4H-SiC(000-1) with all other sites capped by H, reaction Cl* + H* → HCl(g) (recombinative desorption) at two neighbouring top atoms (C-Cl and C-H), surface cell area 0.98 nm²
functional: r2SCAN+rVV10
ZPE(separated products) − ZPE(initial state): -0.16 eV

GaAs(110), with one OH on each top Ga and one H on each top As, etch step *Ga + *AsH2 + HCl(g) → *Ga-Cl + AsH3(g) (HCl turning AsH2 into AsH3; once the site has reacted with 1 HCl), surface unit cell of 1.35 nm²
functional: r2SCAN+rVV10
remark: a surface atom is also pulled from its site; the surface is metastable, as it has a lower form
ZPVE correction to ΔE_rxn (separated products relative to separated reactants): -0.02 eV

a-Si:H with 10 at.% H (H12Si108 model), reaction Si-Si + NH3 → Si-NH2 + H-Si of one molecule with one Si-Si bond, at one 2.48 Å bond picked for a low transition state, with the attacked Si bonded to 1 H and 3 Si, and the leaving Si to 4 Si at angles of 101°, 118° and 126° to the bond
functional: r2SCAN+rVV10
remark: a learned potential made the glass; some cells of the glass have a lower form
reaction-energy zero-point correction ΔZPE (free gas and pristine glass as reference): -0.03 eV

otherwise H-covered Si(110), reaction SnCl4(g) → SnCl3* + Cl* (dissociative adsorption) at two bonded surface atoms (bare Si and bare Si), 1.25 nm² cell
functional: r2SCAN+rVV10
zero-point vibrational contribution to the energy of reaction, with the separated reactants as the zero of energy and the product as the final state: 0.05 eV

Si2N2O (amorphous, surface groups per nm²: 1.7 NH2, 3.4 OH, 3.4 NH), etch step (*NH)2(*O)SiF + H2O(g) → (*NH)(*O)SiF(OH) + *NH2 (H2O breaking the Si-N back bond), reactant geometry at the Si center: r(Si-F) = 1.59 Å, r(Si-O) = 1.64 Å, r(Si-N) = 1.69, 1.71 Å, the 1.71 Å bond dissociates, in-plane cell area 1.18 nm²
functional: r2SCAN+rVV10
remark: its edge-sharing tetrahedra may be unusually reactive; one patch of a glass that a learned potential made; one site of one small amorphous model; the surface is metastable, as it has a lower form
zero-point energy difference, product minus isolated reactants: 0.11 eV

adsorbate-free Cu(100), etch step Cl2(g) → 2 Cl (each on 4 Cu) (Cl2 breaking its Cl-Cl bond), surface unit cell of 1.01 nm²
functional: r2SCAN+rVV10
difference in zero-point vibrational energy between the product and the separated reactants: 0.01 eV

vitreous Zn2SiO4, reaction Si-O + HF → Si-F + H-O of one molecule with one Si-O bond, one representative site: d(Si–O) = 1.65 Å, attacked Si neighbors 4 O, leaving O neighbors 1 Si + 2 Zn, ∠Si–O–X = 117°, 134° from this bond
functional: r2SCAN+rVV10
remark: a learned potential made the glass; other bonds change too
reaction-energy zero-point correction ΔZPE (free gas and pristine glass as reference): 0.13 eV

clean (0001) surface of Ru, reaction InMe3 → InMe2* + Me* (dissociative adsorption), surface cell area 1.01 nm²
functional: r2SCAN+rVV10
zero-point vibrational contribution to the energy of reaction, with the separated reactants as the zero of energy and the product as the final state: -0.05 eV